Computed values

DFT (PBE) predicts that Al3 Co1 Tb6 Y4 (P63/mmc, No. 194) has a heat of formation of -0.25 eV per atom.
DFT (r2SCAN) gives wurtzite AlSb (P63mc) (started as wurtzite) a heat of formation of -0.25 eV per atom. When AlSb (F-43m) is measured, the formation enthalpy is -50.2 kJ/mol.
DFT (PBE) predicts that Ge6 S1 Se3 Te2 (Pm, No. 6) (remark: doubtful: it includes the strain energy of another functional's geometry) has a heat of formation of -0.16 eV per atom.
r2SCAN+D3(BJ) predicts that Al1 As2 B4 N3 (Cm, No. 8) has a heat of formation of -0.39 eV per atom.